Relaxed structures from a DFT study of CNH adsorbed on Al-terminated NiAl(100)

They can include metastable forms and reference structures, such as a clean host or a free molecule. Learned potentials proposed many of the starting structures, and made any amorphous part.

A slab (Al48CHNNi36), relaxed in rev-vdW-DF2 with the first 48 atoms held:
87
Lattice="10.3862 0 0 -3.9947 9.5872 0 0 0 25" pbc="T T F"
Al 1.997 0.4 6
Al 5.992 1.198 6
Al -0.399 1.997 6
Al 3.595 2.796 6
Al 7.59 3.595 6
Al 1.198 4.394 6
Al 5.193 5.193 6
Al -1.198 5.992 6
Al 2.796 6.791 6
Al 6.791 7.59 6
Al 0.399 8.389 6
Al 4.394 9.188 6
Ni 0 0 7.44
Ni 3.995 0.799 7.44
Ni 7.989 1.598 7.44
Ni 1.598 2.397 7.44
Ni 5.593 3.196 7.44
Ni -0.799 3.995 7.44
Ni 3.196 4.794 7.44
Ni 7.19 5.593 7.44
Ni 0.799 6.392 7.44
Ni 4.794 7.19 7.44
Ni -1.598 7.989 7.44
Ni 2.397 8.788 7.44
Al 1.997 0.4 8.881
Al 5.992 1.198 8.881
Al -0.399 1.997 8.881
Al 3.595 2.796 8.881
Al 7.59 3.595 8.881
Al 1.198 4.394 8.881
Al 5.193 5.193 8.881
Al -1.198 5.992 8.881
Al 2.796 6.791 8.881
Al 6.791 7.59 8.881
Al 0.399 8.389 8.881
Al 4.394 9.188 8.881
Ni 0 0 10.321
Ni 3.995 0.799 10.321
Ni 7.989 1.598 10.321
Ni 1.598 2.397 10.321
Ni 5.593 3.196 10.321
Ni -0.799 3.995 10.321
Ni 3.196 4.794 10.321
Ni 7.19 5.593 10.321
Ni 0.799 6.392 10.321
Ni 4.794 7.19 10.321
Ni -1.598 7.989 10.321
Ni 2.397 8.788 10.321
Al 2.021 0.391 11.744
Al -0.416 2.016 11.744
Al 6.002 1.195 11.789
Al 3.616 2.777 11.769
Al 7.586 3.605 11.789
Al 1.173 4.406 11.769
Al 5.199 5.184 11.766
Al -1.206 6 11.789
Al 2.786 6.793 11.766
Al 6.805 7.577 11.752
Al 0.41 8.389 11.789
Al 4.377 9.196 11.752
Ni 0.01 0.015 13.117
Ni 1.582 2.373 13.139
Ni 8.024 1.598 13.241
Ni 3.175 4.763 13.162
Ni 4.802 7.202 13.156
Ni -1.611 8.021 13.241
Ni 4.02 0.787 13.283
Ni 5.609 3.198 13.305
Ni -0.82 4.013 13.282
Ni 7.173 5.6 13.32
Ni 0.794 6.407 13.305
Ni 2.411 8.777 13.32
Al 1.953 0.428 14.599
Al 6.043 1.193 14.645
Al -0.356 1.967 14.599
Al 5.171 5.242 14.625
Al -1.223 6.036 14.645
Al 2.85 6.79 14.624
Al 6.76 7.659 14.605
Al 4.471 9.186 14.605
Al 3.59 2.71 14.653
Al 7.595 3.574 14.658
Al 1.12 4.355 14.652
Al 0.379 8.385 14.658
C 2.96 4.441 15.313
N 3.718 5.58 15.897
H 3.741 5.618 16.922

A slab (Al48CHNNi36), relaxed in rev-vdW-DF2 with the first 48 atoms held:
87
Lattice="10.3862 0 0 -3.9947 9.5872 0 0 0 25" pbc="T T F"
Al 1.997 0.4 6
Al 5.992 1.198 6
Al -0.399 1.997 6
Al 3.595 2.796 6
Al 7.59 3.595 6
Al 1.198 4.394 6
Al 5.193 5.193 6
Al -1.198 5.992 6
Al 2.796 6.791 6
Al 6.791 7.59 6
Al 0.399 8.389 6
Al 4.394 9.188 6
Ni 0 0 7.44
Ni 3.995 0.799 7.44
Ni 7.989 1.598 7.44
Ni 1.598 2.397 7.44
Ni 5.593 3.196 7.44
Ni -0.799 3.995 7.44
Ni 3.196 4.794 7.44
Ni 7.19 5.593 7.44
Ni 0.799 6.392 7.44
Ni 4.794 7.19 7.44
Ni -1.598 7.989 7.44
Ni 2.397 8.788 7.44
Al 1.997 0.4 8.881
Al 5.992 1.198 8.881
Al -0.399 1.997 8.881
Al 3.595 2.796 8.881
Al 7.59 3.595 8.881
Al 1.198 4.394 8.881
Al 5.193 5.193 8.881
Al -1.198 5.992 8.881
Al 2.796 6.791 8.881
Al 6.791 7.59 8.881
Al 0.399 8.389 8.881
Al 4.394 9.188 8.881
Ni 0 0 10.321
Ni 3.995 0.799 10.321
Ni 7.989 1.598 10.321
Ni 1.598 2.397 10.321
Ni 5.593 3.196 10.321
Ni -0.799 3.995 10.321
Ni 3.196 4.794 10.321
Ni 7.19 5.593 10.321
Ni 0.799 6.392 10.321
Ni 4.794 7.19 10.321
Ni -1.598 7.989 10.321
Ni 2.397 8.788 10.321
Al 1.997 0.374 11.777
Al 6.003 1.216 11.774
Al -0.388 1.984 11.779
Al 3.62 2.806 11.779
Al 7.582 3.583 11.762
Al 1.215 4.388 11.779
Al 5.176 5.198 11.779
Al -1.192 6.002 11.76
Al 2.773 6.781 11.777
Al 6.779 7.603 11.779
Al 0.389 8.373 11.771
Al 4.394 9.215 11.778
Ni 4.019 0.781 13.209
Ni 1.666 2.352 13.232
Ni -0.829 4.015 13.157
Ni 7.221 5.573 13.157
Ni 4.726 7.236 13.232
Ni 2.371 8.803 13.209
Ni 7.998 1.658 13.31
Ni 5.645 3.227 13.31
Ni 3.193 4.794 13.318
Ni 0.749 6.363 13.293
Ni -1.605 7.932 13.293
Ni -3.993 9.585 13.318
Al 2.031 0.366 14.622
Al 5.987 1.19 14.623
Al -0.359 2.049 14.602
Al 3.635 2.778 14.62
Al 1.161 4.343 14.605
Al 5.225 5.251 14.602
Al 2.753 6.81 14.622
Al 6.758 7.535 14.605
Al 0.4 8.39 14.625
Al 4.362 9.217 14.62
Al 7.621 3.642 14.745
Al -1.227 5.949 14.748
C 8.378 4.775 16.295
N 8.328 4.698 17.545
H -1.571 5.427 18.088
